First-principles data

ordered WS$_{1.5}$Se$_{0.5}$ (space group No. 156), neutral oxygen at an interstitial site, 36-atom simulation cell | PBE+D3(BJ) | largest shift of a host atom 1.637 Å